Simulation summary

Formula & Space group & System & Method & Remark & Substitutional energy [eV] \\
\hline
Cu2O & Pn-3m & N substituting for O, 1 in 8 & r2SCAN & - & 2.62 \\
cobalt aluminate spinel & - & Au atom occupying a Co lattice site, 1/4 substitution & vdW-DF & doubtful: it includes the strain energy of another functional's geometry & 3.77 \\
Ga$_{3}$PtY & I$\bar{4}$m2, No. 119 & Zn atom occupying a Ga lattice site (5-fold site), 1/15 substitution & r2SCAN & - & 0.37 \\
GaIn$_{2}$N$_{3}$ & P3m1, No. 156 & Sn atom occupying a Ga lattice site (site 1 of 2), 1/6 substitution & revTPSS & doubtful: it includes the strain energy of another functional's geometry & 1.01 \\
orthorhombic ordered MgS$_{0.25}$Se$_{0.25}$Te$_{0.5}$ & Amm2, No. 38 & point defect Br$_{\mathrm{S}}$, 1 in 4 & PBE & doubtful: it includes the strain energy of another functional's geometry & 1.24 \\
beta-silicon carbide & - & B atom occupying a C lattice site, 1/16 substitution & PBEsol & doubtful & 2.14 \\
TiTaCN & P4/mmm, No. 123 & Hf atom occupying a Ti lattice site, 1/8 substitution & r2SCAN & doubtful: it includes the strain energy of another functional's geometry & 0.07 \\
TiNbC2 & R-3m & W substituting for Ti, 1 in 7 & r2SCAN & - & 2.16 \\